DFT results

α-cristobalite SiO2(101) surface with 4.9 single silanol groups per nm², band of the antisymmetric In-O stretch of OH bonded to In (one mode per cell) at the reacting site before the step In-O-H* + HfCl4 → In-O-HfCl3* + HCl (earlier: InMe3 binds at O-H and loses Me as CH4, then H2O replaces the grafted group's Me with OH, releasing CH4 (twice)), supercell cross-section 1.6 nm² by PBEsol (remark: not checked against measurements) => infrared band strength per cell for out-of-plane polarisation 0.7 km/mol